Calculated properties

## ZnSiN2 in R3m
DFT-PBE results
hole effective mass (harmonic mean over directions): 0.597 m_0

## KInTe2 in I4/mcm
DFT (LDA) results
hole effective mass (harmonic mean over directions): 0.571 m_0

## trigonal InGaAlP3 in P3m1, no. 156
DFT-r2SCAN results
hole effective mass (harmonic mean over directions): 0.275 m_0

## tetragonal ordered In0.5Sc0.5N in P-4m2, no. 115
MS2 results
hole effective mass (harmonic mean over directions): 1.125 m_0